Calculated properties

We ran r2SCAN on a Si_C center (5-fold site) in Mg2C3 (magnesium carbide) (C2/m, no. 12) (1 out of 36) and found that its substitution energy is 2.53 eV.
When Mn substituting for Co in CoNiAs (F-43m) (1 in 8) is calculated with r²SCAN+rVV10, the substitution energy is 0.29 eV.
We ran PET-OMat-S (machine-learned potential) on a Hg_Zn center (site 4 of 4) in MgZn2O3 (magnesium zinc oxide) (Pm, no. 6) (1 out of 16) and found that its substitution energy is 2.81 eV.
When a Ti_Al center in BiAlO3 (bismuth aluminum oxide) (P4mm, no. 99) (1 out of 8) is calculated with PBEsol, the substitution energy is 0.46 eV.
When a Hf_Zr center (site 1 of 3) in Zr5NbC5 (zirconium niobium carbide) (C2/m, no. 12) (1 out of 15) is calculated with r2SCAN, the substitution energy is -0.04 eV.
When a Sb_Ta center in D022 TaAl3 (I4/mmm, no. 139) (1 out of 9) is calculated with HSE06, the substitution energy is 4.93 eV.
When a Ta_Hf center in HfGe2 (hafnium germanide) (C2/c, no. 15) (1 out of 10) is calculated with PET-OMat-S (machine-learned potential), the substitution energy is 1.28 eV.
When a Bi_Cu center in CuO (copper oxide) (P4_2/mmc, no. 131) (1 out of 16) is calculated with PET-OMat-S (machine-learned potential), the substitution energy is 0.23 eV.
When an In_Ge center in BaPdGeSi2 (I4mm, no. 107) (1 out of 5) is calculated with PET-OMat-S (machine-learned potential), the substitution energy is 0.28 eV.
We ran r²SCAN+D3(BJ) on a N_S center (site 1 of 4) in WMo2SnS8 (tungsten molybdenum tin sulfide) (P-6m2, no. 187) (1 out of 24) and found that its substitution energy is 1.98 eV.
When a Cr_Ti center in β-Ti3Au (1 out of 24) is calculated with PBEsol, the substitution energy is 0.68 eV.
When a Hf_La center (4-fold site) in intermetallic La3Rh2 (R-3, no. 148) (1 out of 18) is calculated with mBEEF (remark: doubtful: it includes the strain energy of another functional's geometry), the substitution energy is 0.55 eV.
When a Nb_Sc center in ScNi2P2 (scandium nickel phosphide) (P-3m1, no. 164) (1 out of 6) is calculated with PET-OMat-S (machine-learned potential), the substitution energy is 1.33 eV.
When an As_S center (site 2 of 6) in Cd7S6Se (R3m, no. 160) (1 out of 18) is calculated with GAM (remark: doubtful: it includes the strain energy of another functional's geometry), the substitution energy is 2.42 eV.
We ran PET-OMat-S (machine-learned potential) on a Ti_Sc center in intermetallic ScHf4Zn5 (P4/mmm, no. 123) (1 out of 4) and found that its substitution energy is 0.45 eV.
We ran PBEsol on an In_Zn center in CdZnGeO4 (Imma, no. 74) (1 out of 4) (remark: doubtful) and found that its substitution energy is 0.46 eV.